First-principles data

* single Mg impurity on a lattice site in the uppermost plane of the stepped (321) surface of Mo: rev-vdW-DF2 height h of Mg above the top atoms of the bare surface 0.43 Å, off-site displacement of Mg 0.45 Å, r(Mg–nearest Mo) 2.85 Å, Bader effective charge of Mg 1.15 e, largest shift in a host atom's position 0.14 Å
* gas-phase protolysis Ni(CH2CHCH2)Cp + HI → NiCpI + CH3CHCH2: transition-state theory with Eckart tunneling on PW6B95-D3(BJ)//ωB97X-D3(BJ) (remark: the same calculation in ωB97M-V missed its lab check on rates; needs a change of spin, so may be far slower) log₁₀ k_∞ at 100 °C (triplet PES, k_∞ in cm³ molec⁻¹ s⁻¹) -19.7, log₁₀ k_∞ at 200 °C (triplet PES, k_∞ in cm³ molec⁻¹ s⁻¹) -17.9, log₁₀ k_∞ at 300 °C (triplet PES, k_∞ in cm³ molec⁻¹ s⁻¹) -16.8, log₁₀ k_∞ at 400 °C (triplet PES, k_∞ in cm³ molec⁻¹ s⁻¹) -15.9